Calculated properties

Calculations on NiGa(BO3)2 in P-1 (at 300 K) with r2SCAN+U yield a κL,a of 16 W m-1 K-1, a κL along b of 14 W m-1 K-1 and a lattice thermal conductivity along the c axis of 13 W m-1 K-1.